An In atom (bonded to 5 O; 3.65 Å from the defect) at interstitial H (charge +1; as a hydroxyl; nearest metals In at 2.6 Å, Ga at 2.7 Å, Zn at 2.7 Å, Zn at 2.8 Å and Ga at 3.0 Å) in amorphous InGaZnO₄ (a-InGaZnO₄) was studied in DFT (r2SCAN) (remark: not checked against measurements; a learned potential made the glass; without the cell's charged background, about 0.2 eV higher per unit of positive charge; with the core hole its sign may differ), where its initial-state chemical shift of the In 1s binding energy from its mean in the defect-free film equals -0.01 eV and its In 1s BE shift (initial state only, same atom, defective minus pristine) equals 0.06 eV.